DFT results

Crystal, Space group, Method, Result
cubic MgRh6Ir, Fm-3m, DFT (r2SCAN), Rh 4d electron count per atom (filled states) 8.3; band center ε_4d − E_F of occupied Rh states -2.84 eV; Ir 5d electron count per atom (filled states) 7.8; band center ε_5d − E_F of occupied Ir states -3.51 eV
monoclinic V2RuPt, C2/m, DFT (r2SCAN), V 3d electron count per atom (filled states) 3.9; band center ε_3d − E_F of occupied V states -2.04 eV; Ru 4d electron count per atom (filled states) 7.3; band center ε_4d − E_F of occupied Ru states -2.84 eV; Pt 5d electron count per atom (filled states) 8.8; band center ε_5d − E_F of occupied Pt states -4.47 eV